DFT results

Ta5W3 (#123) | PBEsol | V/N: 16.8 Å3/atom
GaAl3Sb4 (I-42m), In substituting for Al (site 1 of 3), 1 in 12 | HISS+SOC | computed largest gap near E_F: 1.392 eV | computed HOMO-LUMO energy gap ΔE_HL: 1.392 eV
Fr2Ni3S4 (#69), (110) surface plane, t_film = 7.6 Å | PBEsol | net spin moment: 0.15 μB per atom
Cd2HgSe3 (#146), neutral cadmium monovacancy (V_Cd) (site 2 of 2), 24-atom cell, μ_i = μ_i(pure element) | SCAN+rVV10 (remark: doubtful: it includes the strain energy of another functional's geometry) | formation enthalpy: 3.47 eV
AlAu4Ti3 (#139) | PBEsol | transverse elastic wave velocity in the polycrystal: 1.823 km s⁻¹ | Debye temperature from elastic constants: 241.0 K
ZrNbNiP (P21/m) | r2SCAN | DOS near E_F (about ±0.4 eV): 0.688 states/eV per atom
Co3Fe3Hf4Mn2 (#2) | HISS (remark: doubtful: it includes the strain energy of another functional's geometry) | energy of mixing ΔE_mix (reference states: Hf2MnCo3 and Hf2MnFe3, both in space group R-3m): -22.07 meV atom⁻¹
MgZnPb6S6Se2 (Imm2) | r2SCAN | V/N: 25.2 Å3/atom
O4PtSn, neutral oxygen monovacancy (V_O) (next to 1 Pt and 2 Sn) in a sheet, cell size N_atoms = 36 | HSE06 (remark: doubtful) | valence band maximum below the vacuum level: 7.83 eV
YbRu2P2 (I4/mmm), neutral Ru-on-P antisite, 25-atom cell | HSE06 | DOS near E_F (about ±0.4 eV): 0.454 states/eV per atom
half-Heusler RhSbTh, substitutional phosphorus impurity at the antimony site (P_Sb), substituted fraction x = 1/8 | r2SCAN | a: 6.669 Å | average of the 4 shortest interatomic distances from the doping site: 2.868 Å | ΔV/V (per-atom volumes): -1.518 %
PbPo2Sn (#166), (11-20) surface plane, t_film = 9.2 Å | HISS | electron affinity: 3.94 eV
Co3PdNi (R3m) | HSE06 (remark: doubtful: the run may have ended in a false, metastable or unconverged electronic or spin state) | net spin moment: 1.36 μB per atom
CsNa2AgO2 (Fmmm) | MACE-MPA-0+D3(BJ) (machine-learned potential) | V/N: 18.8 Å3/atom
BaRhCu2 (R3m) | r2SCAN | a: 4.318 Å | c: 16.18 Å
Bi2Se3O10 (C2/c), As substituting for O (site 4 of 5), 1 in 20 | r2SCAN | net spin magnetisation per cell: 1 μ_B